{"formula": "Sr2Au4Al3Ge", "sg": "P-4m2", "case": "Ga substituting for Ge, 1 in 4", "xc": "PBEsol", "substitution energy [eV]": -0.29}
{"formula": "ScInS2", "sg": "P63/mmc", "case": "P substituting for S, 1 in 16", "xc": "HSE06", "remark": "doubtful: it includes the strain energy of another functional's geometry", "substitution energy [eV]": 2.32}
{"formula": "Pd2Ta", "sg": "Immm, No. 71", "case": "bismuth replacing tantalum (Bi_{Ta}), 1/9 substitution", "xc": "PET-OMAD-S (machine-learned potential)", "substitution energy [eV]": 1.57}
{"formula": "B2Ta", "sg": "P-3m1, No. 164", "case": "copper replacing tantalum (Cu_{Ta}), 1/18 substitution", "xc": "PBEsol", "substitution energy [eV]": 2.24}
{"formula": "BaPbHf2O6", "sg": "Amm2", "case": "In substituting for Hf, 1 in 6", "xc": "rVV10", "remark": "doubtful: it includes the strain energy of another functional's geometry", "substitution energy [eV]": 8.13}
{"formula": "InPd6Ti", "sg": "P4/mmm, No. 123", "case": "vanadium replacing titanium, 1/4 substitution", "xc": "r2SCAN", "substitution energy [eV]": 1.68}
{"formula": "BaCu6SeTe6", "sg": "P2, No. 3", "case": "iodine replacing tellurium (I_{Te}) (site 2 of 4), 1/12 substitution", "xc": "PBEsol", "substitution energy [eV]": -0.49}
{"formula": "Bi2Te3-type In2Te3", "sg": "R-3m", "case": "I substituting for Te (6-fold site), 1 in 21", "xc": "r2SCAN", "remark": "doubtful: it includes the strain energy of another functional's geometry", "substitution energy [eV]": -1.21}
{"formula": "L12 Fe3Ga", "case": "indium replacing gallium (In_{Ga}), 1/8 substitution", "xc": "MACE-MPA-0 (machine-learned potential)", "substitution energy [eV]": 1.29}
{"formula": "Ge2S3Sb4Te5", "sg": "Cm, No. 8", "case": "phosphorus replacing sulfur (P_{S}) (site 1 of 3), 1/9 substitution", "xc": "HSE06", "remark": "doubtful: it includes the strain energy of another functional's geometry", "substitution energy [eV]": 0.59}
{"formula": "FeSi", "sg": "Pm-3m", "case": "Ge substituting for Fe, 1 in 16", "xc": "PBEsol", "substitution energy [eV]": 5.04}
{"formula": "Ta3Nb2TiC6", "sg": "P-1", "case": "Si substituting for C (next to 2 Nb, 3 Ta and 1 Ti), 1 in 12", "xc": "r2SCAN", "substitution energy [eV]": 3.67}
{"formula": "CoGeHf", "sg": "P4/nmm, No. 129", "case": "silicon replacing germanium (Si_{Ge}), 1/8 substitution", "xc": "r2SCAN", "substitution energy [eV]": -0.56}
{"formula": "Ge5Si", "sg": "P31m, No. 157", "case": "gallium replacing silicon (Ga_{Si}), 1/6 substitution", "xc": "OFR2", "remark": "doubtful: it includes the strain energy of another functional's geometry", "substitution energy [eV]": -0.08}
{"formula": "Mg5GaSn", "sg": "P4/mmm", "case": "Zn substituting for Ga, 1 in 8", "xc": "LDA", "remark": "doubtful: it includes the strain energy of another functional's geometry", "substitution energy [eV]": 0.48}
{"formula": "Hg2Zn5Se2Te5", "sg": "P1", "case": "Ga substituting for Hg (next to 4 Te), 1 in 4", "xc": "r2SCAN+SOC", "remark": "doubtful: it includes the strain energy of another functional's geometry", "substitution energy [eV]": 0.48}
{"formula": "Ca2Pt2Sn", "sg": "C2/m, No. 12", "case": "arsenic replacing tin (As_{Sn}), 1/6 substitution", "xc": "HSE06", "substitution energy [eV]": -0.27}
{"formula": "O2Si", "sg": "Ibam, No. 72", "case": "vanadium replacing silicon (site 2 of 2), 1/12 substitution", "xc": "BLYP", "remark": "doubtful: it includes the strain energy of another functional's geometry", "substitution energy [eV]": 1.12}
{"formula": "keithconnite (Pd20Te7)", "case": "copper replacing palladium (Cu_{Pd}) (site 3 of 4), 1/20 substitution", "xc": "r2SCAN+rVV10", "remark": "doubtful: it includes the strain energy of another functional's geometry", "substitution energy [eV]": 0.56}
{"formula": "Ag3SbTe4", "sg": "Pmn21, No. 31", "case": "hafnium replacing antimony (Hf_{Sb}), 1/4 substitution", "xc": "optB88-vdW", "remark": "doubtful: it includes the strain energy of another functional's geometry", "substitution energy [eV]": -2.00}
{"formula": "KIrS2", "sg": "R3m", "case": "Se substituting for S (site 1 of 2), 1 in 14", "xc": "HSE06", "remark": "doubtful: it includes the strain energy of another functional's geometry", "substitution energy [eV]": 0.24}
{"formula": "HgZn7SeTe7", "sg": "Pm", "case": "Sb substituting for Te (site 3 of 7), 1 in 14", "xc": "HSE06", "remark": "doubtful: it includes the strain energy of another functional's geometry", "substitution energy [eV]": 1.53}
{"formula": "As2Cd", "sg": "I4122, No. 98", "case": "platinum replacing arsenic (Pt_{As}), 1/16 substitution", "xc": "optB86b-vdW", "remark": "doubtful: it includes the strain energy of another functional's geometry", "substitution energy [eV]": 1.36}
{"formula": "bromargyrite (AgBr)", "case": "chlorine replacing bromine (Cl_{Br}), 1/16 substitution", "xc": "HSE06", "substitution energy [eV]": -0.13}